Simulation summary

Within DFT-HSE06, CdSnS2 [No. 166] is found to have a computed smallest direct gap of 0.792 eV.
CdGe2As2 [No. 166] was studied in r²SCAN+rVV10, where its lowest optical phonon frequency at Γ (imaginary shown as negative) equals 69.78 1/cm.
Within DFT-r2SCAN, MgCdZnSe3 [Cm] is found to have a computed band gap of 1.66 eV.
Within HSE12s, W2IrRh [No. 65] is found to have a computed band gap of 0.00 eV.